DFT results

YHf2Zr (#187)
functional: PBEsol
Debye temperature from elastic wave velocities: 259.9 K

La2InAl2Sb (#44), (001) biaxial strain, ε = -2%
functional: r2SCAN
average volume per atom: 26.4 Å³/atom

Sr2ZrTiO6 (I4/m)
functional: PBEsol
lowest zone-center optical phonon frequency (negative if imaginary): -31.64 1/cm

CoAuCuIn (#216), (110) biaxial strain, ε = -3.6%
functional: LDA
ρ_calc: 13.45 g cm⁻³
mean distance to the closest neighbouring atom: 2.526 Å
shortest In–neighbor distance in the first coordination shell: 2.522 Å
d_max from In to its first coordination shell: 2.666 Å

KLaIrO4 (#107), (110) biaxial strain, ε = -0.75%
functional: RPBE
electronic DOS in a window of about ±0.2 eV centered on the Fermi energy: 0.525 states/eV per atom

ordered Ge0.5Si0.5O2 (#65), uniaxial [100] strain of +1%
functional: PBEsol
remark: without LO-TO splitting
highest Γ-point phonon frequency: 863 1/cm

PtPdGe2 (#11), uniaxial [010] strain of +1.5%
functional: PBEsol
theoretical band gap: 0.00 eV

alpha-BeCl2 (Ibam), +2.4% biaxial strain in the (001) plane
functional: HSE03
theoretical band gap: 7.69 eV

Mn (elemental manganese) (#229)
functional: r2SCAN
remark: not the ground state
max. atomic spin moment m_s: 1.125 Bohr magnetons
expt.: Mn (γ): ordered moment = 2.4 μB (for Mn, antiferromagnetic)

ordered InP0.25As0.75 (#35), (100) biaxial strain, ε = +1.2%
functional: PBE
lowest zone-center optical phonon frequency (negative if imaginary): 49.97 1/cm

alpha-quartz silicon(IV) oxide (#154), (11-20) biaxial strain, ε = +0.75%
functional: PBEsol
length of lattice vector a: 4.969 Å
lattice constant c: 5.475 Å
ρ_calc: 2.568 g cm⁻³
mean distance to the closest neighbouring atom: 1.617 Å
shortest Si–neighbor distance in the first coordination shell: 1.617 Å
d_max from Si to its first coordination shell: 1.621 Å
expt.: unstrained SiO2 (α-quartz, P3121): a = 4.91, c = 5.371 Å (natural mineral, XRD Rietveld); unstrained SiO2 (β-quartz (low-temperature, trigonal), P3121): density = 2.65 g/cm³ (298 K)

Hg3SeTe2 (#164), at 1 GPa
functional: PBE
average volume per atom: 27.0 Å³/atom

HfNbO4 (#115), uniaxial [100] strain of +0.75%
functional: r2SCAN
electronic DOS in a window of about ±0.2 eV centered on the Fermi energy: 0.663 states/eV per atom

CoPdNi2Ge4 (#6)
functional: PET-OMat-S (machine-learned potential)
G_H: 54.12 GPa
VRH Young's modulus: 143.6 GPa

Y2InGaO6 (#146)
functional: r2SCAN
remark: doubtful
hole effective mass (harmonic mean over directions): 2.671 m0

WMoSe3Te (#156)
functional: HSE06
theoretical min. direct gap: 1.355 eV